Calculated properties

Ba₂Sn (Pnma), Bi incorporated on the Sn sublattice, sublattice concentration 1/8 by GGA-PBEsol -> unit-cell parameter b 5.691 Å, c-axis length 10.52 Å, average bond length at the dopant site (9 nearest neighbors) 3.717 Å, relative change in volume per atom -0.970 %
HfTi2NiSi4 (Pm) by r²SCAN (remark: doubtful) -> unit-cell parameter b 3.693 Å, lattice angle β of the conventional cell 99.63 °